Calculated properties

[r²SCAN+rVV10] (111) surface of germanium with every outermost atom terminated by a single hydrogen atom, etch step (*Ge)SiHF2 → *GeH + SiF2(g) (SiF2 leaving), 1.25 nm² supercell (remark: its k-points omit Γ, so the gap may be too wide): E_LUMO − E_vac of the slab (after the step, any gaseous product desorbed) = -3.21 eV
[r²SCAN+rVV10] (110) surface of silicon with every outermost atom terminated by a single hydrogen atom, etch step (*Si)(*SiH)2Si• + PF5(g) → (*Si)(*SiH)2SiF + PF4(g) (the dangling bond taking F from PF5), 1.25 nm² supercell (remark: its k-points omit Γ, so the gap may be too wide): E_LUMO − E_vac of the slab (after the step, any gaseous product desorbed) = -3.37 eV